First-principles data

Crystal  Symmetry  Case  Theory  Remark  E_vac − E_CBM [eV]
orthorhombic ordered Ga0.8Al0.2Sb (1 0 0)  Imm2  t_film = 6.5 Å  DFT-r2SCAN  -  4.6
Bi2Sb2SeS3Te2  Pm  sheet, 1 layer  PBE+D3(BJ)  doubtful  4.6